At the PET-OMAD-S (machine-learned potential) level, tetragonal Pd2AuAl [P4/mmm] (remark: without LO-TO splitting) shows a highest zone-center phonon of 318 cm⁻¹. At the DFT-HSE06 level, tetragonal lanthanum orthoantimonate [I41/a] (remark: without LO-TO splitting) shows a highest zone-center phonon of 756 cm⁻¹. At the DFT-r2SCAN level, tetragonal Hf2GeN4 [I-42d] (remark: without LO-TO splitting) shows a highest zone-center phonon of 796 cm⁻¹. According to rVV10, monoclinic ZrVS4 [Cm] (on the lattice of ZrMoS4) (remark: without LO-TO splitting) has a highest zone-center phonon of 368 cm⁻¹. At the DFT-r2SCAN level, TiGaSi [Cmcm] (remark: without LO-TO splitting) shows a highest zone-center phonon of 402 cm⁻¹. At the DFT-r2SCAN level, orthorhombic CaPtGe [Imm2] (at 1.5 GPa) (remark: without LO-TO splitting) shows a highest zone-center phonon of 242 cm⁻¹. According to DFT (LDA), cubic InTaF6 [Fm-3m] (remark: without LO-TO splitting) has a highest zone-center phonon of 693 cm⁻¹. At the PET-OMat-S (machine-learned potential) level, tetragonal ordered Ba0.8Ca0.2Te [I4/mmm] (+1.6% biaxial strain in the (110) plane) (remark: without LO-TO splitting) shows a highest zone-center phonon of 148 cm⁻¹. At the PET-OMat-S (machine-learned potential) level, Rb2CrCl4 [I4/mmm] (remark: without LO-TO splitting) shows a highest zone-center phonon of 252 cm⁻¹. At the rVV10 level, F [C2/m] (at 1.5 GPa) (remark: without LO-TO splitting) shows a highest zone-center phonon of 897 cm⁻¹. At the DFT-r2SCAN level, tetragonal NaAg4Cl5 [I4/mmm] (-0.75% uniaxial strain along [001]) (remark: without LO-TO splitting) shows a highest zone-center phonon of 205 cm⁻¹. According to MACE-MPA-0 (machine-learned potential), cubic Sc3NbO [Pm-3m] (remark: without LO-TO splitting) has a highest zone-center phonon of 393 cm⁻¹. According to DFT-PBEsol, cubic HfPdAgCd [F-43m] (remark: without LO-TO splitting) has a highest zone-center phonon of 155 cm⁻¹. At the DFT-PBEsol level, cubic ordered Ga0.75Al0.25Sb [P-43m] (remark: without LO-TO splitting) shows a highest zone-center phonon of 313 cm⁻¹. At the PET-OMat-S (machine-learned potential) level, tetragonal SrPd2As2 [I4/mmm] (remark: without LO-TO splitting) shows a highest zone-center phonon of 196 cm⁻¹. According to DFT-r2SCAN, open-framework Si (Si24) [Cmcm] (+0.5% biaxial strain in the (010) plane) (remark: without LO-TO splitting) has a highest zone-center phonon of 531 cm⁻¹. As measured, unstrained Si (diamond, Fd-3m) has a highest zone-centre phonon of 519.5 cm⁻¹ (Raman).